At the PBEsol level, the Mg2Au3Ag3 (100) surface (Immm) (9.6 Å thick film) shows a surface energy γ of 0.91 J m-2.